First-principles data

Q: What does DFT (r2SCAN) give for an ordered substitutional alloy with C occupying 1/8 of the N sites in AlN in No. 186 (Al8N7C on the wurtzite lattice, uncharged Cm cell, tensile loading in the [0001] direction, other stresses held at zero) (remark: the structure may change to another form before the highest stress; the cell distorts with no load, and only one orientation of that was followed)?
A: The separation of the aluminum–nitrogen neighbours most extended by the load at 18.4% applied tensile strain is 2.412 Å.